First-principles data

Calculations on substitutional Sc on the Si site neighboring substitutional vanadium on the Si site in 4H-carborundum (4H polytype, charge -1, spin 1/2, on the quasi-cubic site of Si and the quasi-cubic site of Si, about C1 symmetry, nucleus: Si with 4 C at 1.82 to 1.89 Å, 3.14 Å from the atom with the most spin) with HSE06 (remark: the isotropic part lacks core polarization) yield a ²⁹Si HFC A$_{xx}$ (principal value of smallest magnitude) of -27.1 MHz, a median-magnitude eigenvalue of A(²⁹Si) of -27.5 MHz and a largest-magnitude principal component of A(²⁹Si) of -33.4 MHz.

With HSE06, we obtain for Pt at a substitutional site neighboring Se at a substitutional site in diamond cubic elemental silicon (charge 0, spin 1, about C3v symmetry, nucleus: Si with 1 Pt at 2.32 Å and 3 Si at 2.34 to 2.36 Å, 2.32 Å from the atom with the most spin, mean of 3 alike) (remark: the ground state is unsure; sensitive to the k-mesh; rough, as it's sensitive to the k-mesh; the isotropic part lacks core polarization) a ²⁹Si HFC A$_{xx}$ (principal value of smallest magnitude) of -51.3 MHz, a median-magnitude eigenvalue of A(²⁹Si) of -52.1 MHz and a largest-magnitude principal component of A(²⁹Si) of -81.3 MHz.

With HSE06, we obtain for substitutional B on the Si site neighboring substitutional Mg on the Si site in β-trisilicon tetranitride (charge 0, spin 1/2, about C1 symmetry, nucleus: Si with 4 N at 1.63 to 2.03 Å, 2.74 Å from the atom with the most spin) (remark: the isotropic part lacks core polarization) a ²⁹Si HFC A$_{xx}$ (principal value of smallest magnitude) of -14.1 MHz, a median-magnitude eigenvalue of A(²⁹Si) of -14.9 MHz and a largest-magnitude principal component of A(²⁹Si) of -28.4 MHz.